Simulation summary

## AuCuSn2 (R-3, no. 148), (11-20) surface plane, 7.3 Å thick layer
r²SCAN+SOC results
theoretical VBM–CBM gap: 0.00 eV

## WRh8 (I4/mmm), (110) surface, 11.4 Å film
HSE06 results
theoretical VBM–CBM gap: 0.00 eV

## Pd7CuP2 (I4/mmm, no. 139), (100) surface plane, 7.8 Å thick layer
HSE06 results
theoretical VBM–CBM gap: 0.00 eV

## Ta2Ni3 (P4/nmm), (110) surface, 8.9 Å film
HSE06 results
theoretical VBM–CBM gap: 0.00 eV

## Mo8Cr (I4/mmm)
HSEsol results
theoretical VBM–CBM gap: 0.00 eV

## ZrTaNbN (P4/nmm, no. 129)
HSE06 results
theoretical VBM–CBM gap: 0.00 eV

## Au3In3BiSb2 (P3m1, no. 156)
HSE06 results
theoretical VBM–CBM gap: 0.00 eV

## Rb2ReCl6 (Fm-3m), (111) surface, 5.7 Å film
HSEsol results
remark: not the ground state
theoretical VBM–CBM gap: 2.99 eV

## ordered HfS1.5Se0.5 (P-3m1, no. 164), nanosheet, thickness of 2 layers
LDA results
theoretical VBM–CBM gap: 0.69 eV

## TaFeGe (P63mc, no. 186), (11-20) surface plane, 8.1 Å thick layer
r²SCAN results
theoretical VBM–CBM gap: 0.00 eV

## CaScBi2 (R-3m, no. 166), (11-20) surface plane, 12.7 Å thick layer
N12 results
theoretical VBM–CBM gap: 0.00 eV

## NiSi, (001) surface slab, film thickness ~8 Å
vdW-DF-cx results
theoretical VBM–CBM gap: 0.00 eV

## Ga8Al2N4As5P (Pm)
vdW-DF-C09 results
theoretical VBM–CBM gap: 0.00 eV

## Pt3Pd7 (C2/m, no. 12)
MS-PBEl results
theoretical VBM–CBM gap: 0.00 eV

## BaPtBi3 (Pmn21)
GGA-PBEsol results
theoretical VBM–CBM gap: 0.00 eV

## MgCd2ZnS3Te (Pm, no. 6)
HSE06 results
theoretical VBM–CBM gap: 2.19 eV